Relaxed structures from a DFT study of an O vacancy holding one H in amorphous Ga-Sn-Zn oxide (Ga:Sn:Zn = 1:2:4)

They can include metastable forms and reference structures, such as a clean host or a free molecule. Learned potentials proposed many of the starting structures, and made any amorphous part.

A periodic cell (Ga10O95Sn20Zn40), relaxed in r2SCAN:
165
Lattice="12.7507 0 0 0 12.7507 0 0 0 12.7507" pbc="T T T"
O 4.274 11.989 0.087
O 7.261 6.61 0.216
Sn 9.231 6.707 0.2
Zn 0.826 8.723 0.293
O 4.069 7.098 0.398
O 0.176 2.041 0.558
Ga 3.736 0.876 0.702
Zn 8.617 0.669 0.822
Ga 5.634 10.882 0.77
Zn 10.955 11.032 0.834
O 10.096 2.023 0.924
O 2.496 4.146 0.912
O 10.968 7.54 0.852
O 2.228 9.933 0.893
Zn 0.761 0.208 0.997
O 10.07 4.971 1.029
Sn 4.176 5.226 1.076
Zn 6.612 3.179 1.275
Sn 12.056 5.798 1.29
O 7.234 9.443 1.281
O 5.082 1.837 1.432
Zn 3.49 8.55 1.467
O 0.827 7.104 1.604
O 6.756 12.074 1.667
O 2.418 0.418 1.925
O 12.376 11.735 1.904
Zn 6.87 7.524 1.962
Zn 11.706 2.459 2.067
O 5.802 4.662 2.093
O 4.674 10.014 2.076
O 7.612 1.782 2.202
O 9.981 9.894 2.252
O 8.783 7.034 2.364
O 12.57 4.226 2.523
Sn 8.227 10.826 2.451
Zn 3.104 11.24 2.491
O 9.296 12.533 2.558
Zn 1.86 4.316 2.872
Zn 9.212 5.152 2.872
O 3.478 5.465 2.938
Sn 5.954 0.799 2.997
Sn 10.407 8.137 3.046
O 11.096 6.202 3.325
O 3.028 8.202 3.341
O 12.334 8.906 3.278
Ga 12.694 10.792 3.427
Sn 1.171 7.664 3.563
O 4.375 12.518 3.557
Sn 9.03 1.528 3.723
O 11.058 1.832 3.728
O 5.986 7.598 3.68
Zn 5.595 9.581 3.737
Zn 2.92 1.067 3.789
O 8.708 3.611 3.756
Zn 4.731 4.044 3.813
O 1.774 10.796 3.896
O 2.807 3.103 4.122
Zn 4.202 6.84 4.054
O 7.325 10.386 4.126
O 5.545 2.368 4.262
O 1.095 5.82 4.282
O 7.288 0.54 4.672
Sn 12.088 4.987 4.667
O 9.887 8.568 4.943
O 11.853 11.336 4.939
O 4.419 9.853 5.234
O 4.934 5.432 5.326
O 1.869 0.928 5.406
O 0.168 3.291 5.421
Zn 6.61 6.734 5.369
O 1.403 8.346 5.497
Ga 11.226 2.226 5.561
Zn 8.622 4.252 5.592
O 10.589 4.047 5.748
O 8.424 6.236 5.727
Sn 2.485 10.008 5.666
Zn 7.507 11.546 5.681
O 9.462 1.488 5.761
Ga 6.364 1.927 5.849
Zn 0.444 12.449 5.839
Zn 10.65 10.209 5.887
Sn 2.065 2.815 6.008
O 11.76 6.274 6.263
O 7.135 3.474 6.505
Sn 9.892 7.363 6.604
O 11.817 0.815 6.74
O 4.107 2.748 6.792
Ga 4.311 4.662 6.875
Zn 0.326 7.598 6.867
O 5.723 7.681 6.897
Ga 5.151 9.463 6.902
O 9.141 11.104 6.852
O 1.522 11.226 6.85
Zn 9.821 0.133 7.146
O 11.389 8.776 7.109
O 6.568 10.571 7.07
O 5.956 0.809 7.243
O 2.431 4.704 7.162
Zn 11.29 4.762 7.641
O 3.439 9.571 7.624
O 1.228 2.471 7.904
O 9.82 5.943 8.15
O 8.869 8.39 8.199
Ga 12.393 1.581 8.304
O 11.109 2.923 8.323
Zn 7.11 4.212 8.273
O 5.393 5.158 8.288
Ga 7.886 10.049 8.273
Sn 4.599 1.509 8.46
O 1.081 7.668 8.624
Zn 2.426 11.198 8.579
Sn 5.832 7.102 8.818
Zn 12.02 9.288 8.817
O 3.124 0.254 9.046
Sn 1.786 4.069 9.049
O 9.875 0.585 9.108
O 12.573 5.04 9.233
O 6.494 8.973 9.235
Ga 9.717 2.398 9.393
O 8.06 3.093 9.419
Zn 2.548 8.73 9.356
O 3.527 2.937 9.491
O 0.797 10.308 9.475
O 0.259 0.399 9.56
Sn 9.269 7.023 9.739
O 7.93 11.251 9.702
O 7.334 6.171 9.822
O 4.279 7.646 9.941
O 10.852 10.609 9.957
O 11.383 7.699 10.104
O 5.663 1.208 10.212
O 2.207 5.502 10.346
Sn 0.475 6.697 10.29
O 3.359 10.319 10.312
Zn 5.098 9.602 10.366
Sn 1.977 1.11 10.476
O 1.015 2.88 10.603
Sn 9.501 12.03 10.678
Zn 6.489 12.242 10.742
Zn 11.352 4.558 10.794
Sn 12.598 11.437 10.787
Zn 7.208 2.187 10.91
O 10.435 2.906 11.047
O 9.713 5.678 11.206
Zn 4.215 3.21 11.269
Zn 3.347 6.739 11.384
O 1.583 7.869 11.436
O 9.028 8.238 11.447
Zn 10.792 9.109 11.45
O 8.12 0.552 11.639
Zn 6.743 5.326 11.607
O 6.179 10.537 11.747
O 11.214 12.606 11.718
O 1.416 12.345 11.793
O 4.857 4.823 11.892
O 3.156 1.786 11.967
Zn 7.858 9.632 12.142
Zn 2.841 10.862 12.067
Zn 11.403 1.671 12.192
O 12.619 5.251 12.151
O 7.432 3.556 12.281
O 12.248 10.006 12.303
O 9.32 10.917 12.436
Zn 1.192 3.555 12.45
Zn 9.328 3.489 12.667

A periodic cell (Ga10HO94Sn20Zn40, charge +1), relaxed in r2SCAN:
165
Lattice="12.7507 0 0 0 12.7507 0 0 0 12.7507" pbc="T T T"
O 4.252 11.938 0.035
Zn 9.239 3.44 0.086
O 7.241 6.603 0.217
Sn 9.21 6.7 0.178
O 4.041 7.208 0.39
Zn 0.775 8.707 0.363
Zn 8.2 0.427 0.593
Ga 3.753 0.823 0.673
O 0.188 2.009 0.698
Ga 5.598 10.823 0.713
O 10.966 7.529 0.807
O 2.49 4.156 0.904
O 2.17 9.935 0.934
Zn 10.882 11.213 0.894
O 10.028 4.997 1.029
Zn 0.823 0.162 1.06
Zn 6.418 3.221 1.083
Sn 4.102 5.338 1.055
O 7.159 9.437 1.211
O 10.136 2.19 1.315
Sn 12.015 5.786 1.331
O 5.03 1.825 1.436
Zn 3.448 8.602 1.53
O 6.722 12.064 1.558
O 0.801 7.066 1.662
O 7.538 1.826 1.863
Zn 6.84 7.532 1.934
O 2.488 0.398 1.963
O 5.714 4.683 2.037
O 12.38 11.785 1.976
O 4.668 10.053 2.107
O 9.348 12.484 2.061
O 9.985 9.88 2.212
Zn 11.882 2.422 2.33
O 8.771 7.086 2.341
Sn 8.231 10.803 2.326
O 12.561 4.233 2.614
Zn 3.17 11.281 2.599
Zn 1.836 4.386 2.881
Zn 9.166 5.224 2.875
O 3.414 5.577 2.922
Sn 6.032 0.816 2.956
Sn 10.406 8.155 3.046
Sn 9.116 1.625 3.131
O 11.072 6.209 3.335
O 12.343 8.914 3.285
O 2.989 8.258 3.397
Ga 12.746 10.789 3.444
Sn 1.151 7.649 3.617
O 4.474 12.57 3.635
O 8.711 3.607 3.656
Zn 4.663 4.125 3.718
O 5.974 7.626 3.652
Zn 2.998 1.121 3.796
Zn 5.629 9.63 3.768
O 10.966 1.708 3.924
O 1.813 10.836 3.947
O 7.393 10.397 4.033
O 5.533 2.422 4.129
O 2.792 3.17 4.128
Zn 4.189 6.917 4.076
O 7.663 0.521 4.232
O 1.054 5.817 4.36
Sn 12.029 4.979 4.719
O 9.922 8.589 4.944
O 11.9 11.351 4.949
O 4.886 5.46 5.304
Zn 6.639 6.782 5.316
O 4.453 9.851 5.262
O 1.921 0.984 5.403
O 0.059 3.28 5.478
Zn 8.515 4.293 5.496
O 1.379 8.372 5.539
Zn 7.691 11.68 5.488
O 8.456 6.277 5.578
Ga 10.98 2.202 5.733
Sn 2.52 10.004 5.704
O 10.476 4.046 5.793
Zn 0.49 12.492 5.81
Ga 5.816 2.392 5.884
Zn 10.752 10.177 5.87
Sn 1.97 2.882 5.981
O 11.721 6.255 6.297
O 9.322 1.542 6.391
O 7.008 3.645 6.465
Sn 9.861 7.37 6.589
O 4.146 2.88 6.75
O 11.847 0.809 6.769
O 5.73 7.699 6.818
O 9.23 11.079 6.813
O 1.555 11.274 6.849
Ga 4.208 4.841 6.883
Zn 0.29 7.587 6.88
O 6.655 10.741 6.854
Ga 5.244 9.575 6.958
O 2.347 4.723 7.139
O 11.359 8.756 7.152
O 6.074 1.154 7.271
Zn 9.99 12.739 7.344
Zn 7.937 2.258 7.494
O 3.474 9.618 7.627
Zn 11.212 4.74 7.708
O 1.287 2.464 7.927
O 9.8 5.996 8.138
Ga 7.939 10.166 8.086
H 4.956 5.47 8.19
O 8.75 8.403 8.161
Ga 12.454 1.562 8.327
Sn 4.599 1.608 8.55
O 11.207 2.921 8.493
O 1.079 7.68 8.624
Zn 2.373 11.259 8.594
Sn 5.838 7.26 8.754
O 6.225 9.243 8.883
Zn 11.985 9.295 8.852
O 3.113 0.346 9.055
Sn 1.763 4.088 9.071
O 10.108 0.495 9.256
O 8.216 2.843 9.271
O 12.548 5.043 9.296
Zn 2.532 8.778 9.277
O 3.664 3.167 9.437
O 0.75 10.334 9.49
O 0.262 0.382 9.62
Ga 9.892 2.292 9.617
O 7.96 11.258 9.598
Sn 9.234 7.045 9.717
O 7.217 6.38 9.865
O 4.293 7.714 9.93
O 10.849 10.559 10.035
O 11.368 7.7 10.131
O 5.692 1.167 10.179
O 2.213 5.548 10.328
Sn 0.461 6.72 10.285
Zn 5.015 9.696 10.311
O 3.261 10.367 10.299
Sn 1.943 1.062 10.547
O 1.107 2.887 10.643
Zn 6.505 12.204 10.614
Sn 9.5 11.952 10.704
Zn 7.196 2.251 10.781
Zn 11.298 4.562 10.88
Sn 12.57 11.412 10.867
O 9.649 5.671 11.164
O 10.453 2.864 11.293
Zn 4.015 3.355 11.335
Zn 3.317 6.836 11.37
O 9.02 8.235 11.431
O 8.098 0.561 11.473
O 1.524 7.866 11.488
Zn 6.694 5.385 11.559
Zn 10.822 9.039 11.561
O 6.161 10.516 11.662
O 3.207 1.756 11.935
O 4.807 4.921 11.892
O 1.393 12.332 11.865
O 11.176 12.568 11.86
Zn 7.807 9.575 12.084
Zn 2.783 10.799 12.097
O 7.41 3.587 12.173
O 12.594 5.186 12.228
O 12.216 10.026 12.392
O 9.197 10.906 12.435
Zn 11.302 1.588 12.516
Zn 1.102 3.549 12.52

A periodic cell (Ga10HO94Sn20Zn40, charge +1), relaxed in HSE06:
165
Lattice="12.7507 0 0 0 12.7507 0 0 0 12.7507" pbc="T T T"
O 4.241 11.923 0.046
Zn 9.241 3.447 0.082
O 7.269 6.609 0.218
Sn 9.227 6.707 0.177
Zn 0.755 8.697 0.342
O 4.016 7.179 0.387
Zn 8.195 0.419 0.604
Ga 3.752 0.811 0.676
O 0.171 1.985 0.718
Ga 5.601 10.827 0.716
O 10.966 7.516 0.829
O 2.501 4.132 0.915
O 2.165 9.906 0.895
Zn 10.886 11.186 0.896
O 10.02 5.005 1.03
Zn 0.822 0.147 1.072
Zn 6.405 3.206 1.082
Sn 4.089 5.323 1.057
O 7.172 9.45 1.216
O 10.117 2.186 1.321
O 5.037 1.795 1.438
Sn 12.007 5.78 1.356
Zn 3.438 8.593 1.52
O 6.722 12.058 1.57
O 0.781 7.06 1.676
O 7.531 1.819 1.873
Zn 6.87 7.547 1.941
O 2.491 0.392 1.965
O 5.69 4.666 2.029
O 12.385 11.753 1.979
O 4.67 10.04 2.093
O 9.34 12.476 2.071
O 9.973 9.867 2.222
Zn 11.86 2.429 2.338
O 8.786 7.088 2.344
Sn 8.234 10.805 2.331
O 12.549 4.235 2.639
Zn 3.184 11.281 2.598
Zn 1.835 4.388 2.892
Zn 9.176 5.217 2.868
O 3.41 5.574 2.916
Sn 6.034 0.812 2.963
Sn 10.408 8.147 3.048
Sn 9.102 1.626 3.131
O 11.066 6.202 3.344
O 12.338 8.902 3.299
O 2.981 8.246 3.386
Ga 0.003 10.775 3.453
Sn 1.151 7.652 3.609
O 4.482 12.568 3.63
O 8.711 3.601 3.655
Zn 4.661 4.122 3.723
O 5.981 7.621 3.652
Zn 3.006 1.122 3.807
Zn 5.631 9.622 3.756
O 10.939 1.704 3.93
O 1.822 10.822 3.94
O 7.395 10.402 4.025
O 5.514 2.401 4.139
O 2.788 3.179 4.145
Zn 4.195 6.91 4.059
O 7.664 0.522 4.224
O 1.035 5.838 4.364
Sn 12.029 4.985 4.725
O 9.924 8.569 4.942
O 11.922 11.335 4.961
O 4.886 5.459 5.309
Zn 6.634 6.775 5.323
O 4.458 9.846 5.256
O 1.911 1.008 5.404
O 0.064 3.3 5.487
Zn 8.516 4.293 5.494
O 1.391 8.388 5.521
Zn 7.693 11.669 5.487
O 8.453 6.279 5.607
Ga 10.965 2.202 5.734
Sn 2.535 10.004 5.688
O 10.484 4.046 5.786
Zn 0.498 12.492 5.823
Ga 5.795 2.395 5.893
Zn 10.735 10.173 5.856
Sn 1.965 2.895 5.983
O 11.708 6.258 6.293
O 9.323 1.55 6.415
O 7.006 3.629 6.454
Sn 9.86 7.369 6.594
O 11.852 0.822 6.774
O 4.136 2.887 6.758
Zn 0.275 7.61 6.839
O 5.741 7.696 6.837
O 9.232 11.087 6.816
O 1.611 11.288 6.829
Ga 4.207 4.842 6.887
Ga 5.255 9.566 6.946
O 6.662 10.727 6.861
O 2.35 4.719 7.144
O 11.349 8.757 7.144
O 6.041 1.162 7.28
Zn 9.993 12.748 7.357
Zn 7.919 2.26 7.504
O 3.492 9.61 7.603
Zn 11.207 4.744 7.709
O 1.289 2.482 7.928
O 9.807 6.013 8.145
Ga 7.946 10.167 8.092
H 4.971 5.468 8.189
O 8.758 8.404 8.168
Ga 12.462 1.581 8.323
O 11.214 2.93 8.502
Sn 4.588 1.615 8.56
O 1.08 7.73 8.584
Zn 2.37 11.261 8.599
Sn 5.858 7.268 8.76
Zn 11.986 9.328 8.833
O 6.235 9.238 8.894
O 3.103 0.369 9.069
Sn 1.775 4.09 9.07
Zn 2.604 8.744 9.206
O 10.098 0.503 9.269
O 8.229 2.838 9.277
O 12.554 5.053 9.308
O 3.679 3.185 9.426
O 0.728 10.392 9.474
O 0.249 0.426 9.641
Ga 9.904 2.299 9.622
O 7.971 11.259 9.6
Sn 9.236 7.049 9.719
O 7.224 6.385 9.862
O 4.306 7.695 9.921
O 10.843 10.582 10.025
O 11.372 7.71 10.102
O 5.695 1.171 10.166
Sn 0.466 6.755 10.207
O 2.209 5.584 10.266
Zn 5.021 9.689 10.319
O 3.259 10.341 10.278
Sn 1.936 1.068 10.557
Zn 6.519 12.21 10.611
O 1.159 2.906 10.654
Sn 9.498 11.962 10.706
Zn 7.206 2.247 10.778
Zn 11.315 4.581 10.912
Sn 12.557 11.435 10.862
O 9.667 5.696 11.167
O 10.458 2.873 11.294
Zn 3.998 3.346 11.331
Zn 3.294 6.838 11.366
O 9.026 8.232 11.427
O 8.1 0.556 11.481
O 1.485 7.831 11.479
Zn 10.813 9.064 11.51
Zn 6.688 5.386 11.58
O 6.159 10.52 11.666
O 3.216 1.732 11.931
O 4.804 4.899 11.909
O 1.384 12.333 11.852
O 11.17 12.573 11.853
Zn 7.814 9.583 12.09
Zn 2.775 10.801 12.075
O 7.407 3.581 12.179
O 12.58 5.124 12.3
O 12.205 10.033 12.364
O 9.206 10.908 12.421
Zn 11.288 1.59 12.523
Zn 1.083 3.534 12.558

A periodic cell (Ga10O95Sn20Zn40), relaxed in HSE06:
165
Lattice="12.7507 0 0 0 12.7507 0 0 0 12.7507" pbc="T T T"
O 4.257 11.963 0.107
O 7.289 6.606 0.238
Sn 9.246 6.715 0.204
Zn 0.815 8.716 0.28
O 4.045 7.08 0.402
O 0.161 2.024 0.564
Ga 3.736 0.858 0.701
Zn 8.612 0.673 0.829
Ga 5.638 10.881 0.773
Zn 10.963 10.999 0.844
O 10.08 2.033 0.919
O 2.512 4.115 0.914
O 10.969 7.531 0.87
O 2.227 9.91 0.873
Zn 0.757 0.203 1.018
O 10.066 4.982 1.028
Sn 4.159 5.22 1.08
Zn 6.591 3.158 1.264
Sn 12.05 5.799 1.31
O 7.249 9.456 1.283
O 5.095 1.796 1.424
Zn 3.483 8.541 1.474
O 0.808 7.102 1.621
O 6.759 12.066 1.674
O 2.421 0.419 1.927
O 12.38 11.713 1.915
Zn 6.902 7.546 1.975
Zn 11.688 2.473 2.065
O 5.763 4.629 2.089
O 4.684 9.997 2.067
O 7.607 1.777 2.219
O 9.973 9.882 2.267
O 8.801 7.042 2.374
O 12.562 4.235 2.536
Sn 8.232 10.828 2.451
Zn 3.113 11.233 2.479
O 9.281 12.533 2.571
Zn 1.856 4.314 2.875
Zn 9.226 5.15 2.865
O 3.461 5.472 2.931
Sn 5.959 0.788 2.997
Sn 10.41 8.131 3.058
O 11.095 6.199 3.336
O 3.019 8.194 3.346
O 12.332 8.895 3.291
Ga 12.705 10.779 3.439
O 4.383 12.513 3.544
Sn 1.169 7.666 3.563
Sn 9.024 1.527 3.727
O 11.045 1.829 3.722
O 8.718 3.605 3.749
O 5.991 7.593 3.684
Zn 5.597 9.578 3.736
Zn 2.934 1.064 3.8
Zn 4.721 4.034 3.816
O 1.786 10.784 3.892
Zn 4.207 6.831 4.045
O 2.801 3.113 4.135
O 7.333 10.383 4.113
O 5.518 2.338 4.26
O 1.073 5.84 4.292
O 7.284 0.539 4.671
Sn 12.086 4.994 4.677
O 9.893 8.545 4.951
O 11.877 11.317 4.954
O 4.424 9.845 5.237
O 4.931 5.422 5.328
O 1.86 0.953 5.403
O 0.171 3.307 5.421
Zn 6.609 6.733 5.377
Ga 11.227 2.226 5.547
O 1.406 8.364 5.486
Zn 8.625 4.247 5.579
O 9.471 1.476 5.746
O 10.597 4.043 5.741
Sn 2.5 10.006 5.652
Zn 7.52 11.532 5.671
Ga 6.346 1.903 5.839
O 8.423 6.232 5.758
Zn 10.646 10.2 5.884
Zn 0.456 12.451 5.85
Sn 2.062 2.827 6.008
O 11.745 6.272 6.266
O 7.147 3.432 6.482
Sn 9.888 7.358 6.617
O 11.826 0.832 6.74
O 4.081 2.758 6.798
Zn 0.312 7.611 6.838
O 9.148 11.112 6.848
O 1.579 11.244 6.829
Ga 4.307 4.665 6.881
O 5.727 7.679 6.907
Ga 5.164 9.459 6.902
O 11.376 8.768 7.113
O 6.578 10.565 7.064
Zn 9.824 0.142 7.154
O 5.903 0.816 7.24
O 2.434 4.713 7.172
O 3.452 9.568 7.609
Zn 11.285 4.766 7.651
O 1.231 2.496 7.902
Zn 7.1 4.161 8.24
O 9.828 5.963 8.167
O 8.869 8.389 8.209
Ga 12.405 1.602 8.297
O 11.112 2.927 8.332
O 5.429 5.169 8.262
Ga 7.885 10.047 8.273
Sn 4.575 1.52 8.468
O 1.084 7.703 8.595
Zn 2.425 11.206 8.583
Sn 5.849 7.102 8.817
Zn 12.019 9.307 8.81
Sn 1.808 4.07 9.05
O 3.098 0.287 9.063
O 9.852 0.593 9.117
O 12.582 5.046 9.246
O 6.474 8.981 9.209
Zn 2.609 8.706 9.286
Ga 9.728 2.405 9.406
O 8.074 3.103 9.42
O 3.571 2.991 9.471
O 0.776 10.355 9.458
O 0.241 0.435 9.579
Sn 9.263 7.029 9.748
O 7.945 11.236 9.709
O 7.332 6.216 9.856
O 4.294 7.628 9.933
O 10.846 10.624 9.955
O 11.392 7.701 10.093
O 5.674 1.199 10.18
Sn 0.485 6.722 10.23
O 2.203 5.529 10.307
O 3.354 10.3 10.294
Zn 5.101 9.593 10.377
Sn 1.955 1.102 10.5
O 1.072 2.893 10.608
Sn 9.5 12.036 10.679
Zn 6.504 12.242 10.726
Zn 11.362 4.587 10.82
Sn 12.583 11.449 10.782
Zn 7.21 2.183 10.895
O 10.446 2.925 11.049
O 9.723 5.703 11.213
Zn 4.174 3.224 11.279
Zn 3.33 6.749 11.383
O 1.552 7.843 11.432
Zn 10.792 9.121 11.417
O 9.038 8.239 11.453
O 8.124 0.549 11.633
Zn 6.736 5.333 11.634
O 6.177 10.539 11.748
O 11.207 12.613 11.698
O 1.401 12.337 11.787
O 3.177 1.749 11.949
O 4.852 4.818 11.914
Zn 7.871 9.649 12.146
Zn 2.831 10.852 12.051
Zn 11.383 1.67 12.198
O 12.614 5.207 12.21
O 7.425 3.547 12.279
O 12.242 10.014 12.285
O 9.33 10.93 12.433
Zn 1.155 3.565 12.48
Zn 9.323 3.501 12.659

A periodic cell (Ga10O95Sn20Zn40), relaxed in r2SCAN:
165
Lattice="12.7507 0 0 0 12.7507 0 0 0 12.7507" pbc="T T T"
O 4.274 11.958 0.04
Zn 9.249 3.455 0.093
O 7.269 6.588 0.245
Sn 9.235 6.714 0.188
O 4.053 7.201 0.407
Zn 0.801 8.723 0.374
Zn 8.222 0.427 0.589
Ga 3.756 0.841 0.673
O 0.201 2.017 0.715
Ga 5.614 10.832 0.714
O 10.995 7.538 0.826
O 2.483 4.169 0.924
O 2.204 9.953 0.928
Zn 10.902 11.229 0.898
Zn 0.846 0.167 1.039
O 10.049 5.008 1.04
Zn 6.429 3.232 1.078
Sn 4.109 5.334 1.073
O 7.185 9.441 1.216
O 10.149 2.197 1.313
Sn 12.04 5.791 1.341
O 5.047 1.828 1.432
Zn 3.47 8.606 1.536
O 6.742 12.069 1.559
O 0.826 7.072 1.674
O 7.551 1.832 1.859
Zn 6.86 7.534 1.942
O 2.5 0.403 1.969
O 12.407 11.796 1.979
O 5.717 4.673 2.057
O 4.693 10.056 2.11
O 9.366 12.494 2.07
O 10.01 9.893 2.219
Zn 11.896 2.424 2.337
Sn 8.25 10.809 2.33
O 8.799 7.105 2.353
O 12.569 4.238 2.629
Zn 3.188 11.285 2.596
Zn 1.847 4.384 2.895
Zn 9.191 5.244 2.884
O 3.418 5.585 2.935
Sn 6.045 0.82 2.953
Sn 9.127 1.632 3.131
Sn 10.436 8.168 3.053
O 11.095 6.219 3.348
O 12.373 8.923 3.289
O 3.017 8.262 3.409
Ga 0.022 10.799 3.449
O 8.737 3.617 3.646
Sn 1.179 7.65 3.627
O 4.489 12.569 3.628
Zn 4.668 4.128 3.741
O 5.995 7.623 3.655
Zn 3.015 1.123 3.805
Zn 5.646 9.621 3.78
O 10.976 1.708 3.925
O 7.41 10.403 4.037
O 1.838 10.835 3.953
O 5.524 2.41 4.132
O 2.799 3.164 4.137
Zn 4.214 6.909 4.097
O 7.674 0.526 4.231
O 1.071 5.819 4.372
Sn 12.048 4.982 4.73
O 9.953 8.6 4.952
O 11.921 11.358 4.951
O 4.891 5.44 5.309
Zn 6.652 6.771 5.34
O 4.483 9.877 5.275
O 1.938 0.981 5.415
O 0.071 3.267 5.466
Zn 8.54 4.305 5.487
O 1.401 8.371 5.546
Zn 7.699 11.679 5.502
O 8.491 6.287 5.568
Ga 11.002 2.204 5.734
Sn 2.552 9.999 5.713
O 10.495 4.05 5.8
Zn 0.511 12.488 5.829
Ga 5.824 2.389 5.885
Zn 10.771 10.19 5.883
Sn 1.984 2.88 5.998
O 11.744 6.258 6.312
O 9.342 1.547 6.39
O 7.043 3.624 6.424
Sn 9.886 7.383 6.601
O 11.856 0.802 6.774
O 4.154 2.844 6.774
O 5.758 7.701 6.799
O 9.241 11.081 6.815
Ga 4.237 4.85 6.926
Zn 0.322 7.587 6.9
O 6.662 10.751 6.871
O 1.57 11.258 6.858
Ga 5.276 9.538 6.98
O 2.344 4.688 7.135
O 11.401 8.765 7.153
O 6.109 1.146 7.266
Zn 9.995 12.74 7.342
Zn 7.951 2.267 7.49
O 3.487 9.591 7.624
Zn 11.214 4.75 7.719
O 1.269 2.457 7.931
Ga 7.924 10.143 8.105
O 9.809 6.012 8.152
O 8.817 8.434 8.17
Ga 12.447 1.556 8.339
Sn 4.61 1.586 8.525
O 11.207 2.926 8.493
O 5.001 5.351 8.451
O 1.124 7.664 8.64
Zn 2.393 11.229 8.606
Sn 5.771 7.139 8.748
O 6.234 9.183 8.856
Zn 12 9.304 8.862
O 3.146 0.3 9.035
Sn 1.751 4.091 9.072
O 10.125 0.502 9.257
O 8.227 2.847 9.269
O 12.55 5.058 9.298
Zn 2.593 8.752 9.289
O 3.517 2.986 9.504
O 0.765 10.324 9.511
O 0.298 0.377 9.607
Ga 9.899 2.298 9.624
O 7.971 11.25 9.611
Sn 9.227 7.067 9.731
O 7.253 6.49 9.943
O 4.305 7.776 10.003
O 11.396 7.715 10.134
O 10.87 10.574 10.051
O 5.7 1.178 10.172
Sn 0.479 6.725 10.301
Zn 5.057 9.663 10.308
O 3.301 10.387 10.293
O 2.206 5.517 10.374
Sn 1.994 1.112 10.501
O 1.037 2.883 10.644
Zn 6.513 12.212 10.616
Sn 9.514 11.961 10.708
Zn 7.199 2.27 10.778
Zn 11.317 4.57 10.888
Sn 12.602 11.439 10.868
O 9.686 5.694 11.175
O 10.458 2.875 11.297
Zn 4.048 3.375 11.31
Zn 3.338 6.826 11.374
O 8.109 0.578 11.467
Zn 6.71 5.416 11.537
O 1.534 7.86 11.515
O 9.067 8.262 11.464
Zn 10.872 9.042 11.564
O 6.179 10.524 11.666
O 1.429 12.366 11.846
O 4.832 4.915 11.919
O 11.197 12.586 11.861
O 3.191 1.798 11.963
Zn 7.831 9.592 12.089
Zn 2.811 10.82 12.08
O 7.424 3.603 12.171
O 12.608 5.19 12.24
O 12.242 10.051 12.405
Zn 11.327 1.609 12.513
Zn 1.13 3.543 12.51
O 9.197 10.95 12.458
